Crystal	Space group	System	Theory	Remark	Total magnetic moment per atom [μ_B/atom]
Sr3HfFe2O9	P4/mmm	-	TM	-	0.47
trigonal Ba3MnSb2O6	No. 164	external pressure of 9 GPa	LDA	-	0.36
CsNiRhCl6	P-31m	+4.5% shear strain between [11-20] and [1-100]	BEEF-vdW	-	0.19
tetragonal VHfS4	No. 82	FM ordering	MS-B86bl	-	0.17
orthorhombic Mg3HfTi2Pt6	No. 65	-	MS-PBEl	-	0.13
trigonal Cr2TiW2N5	No. 156	+2% biaxial strain parallel to (0001), zero out-of-plane strain	HSE06	doubtful: a reported test of magnetic order or of stability may not show what is said of it	0.35
tetragonal CeCoSb2	No. 129	biaxial ε_∥ = -0.8%, (110) plane	GGA-PBEsol	-	0.21
rhombohedral RbCeS2	No. 166	-	GGA-PBEsol	-	0.25
orthorhombic Ta3Co	No. 63	fixed Ta3Rh cell	GGA-PBEsol	-	0.24
BaRhBiO6	P312	-	GGA-PBEsol	-	0.22
cubic Ir2VAl	No. 225	fixed Mn2VAl cell	vdW-DF-cx	-	0.36
Co2Pt	Cm	-	GGA-PBEsol	-	1.29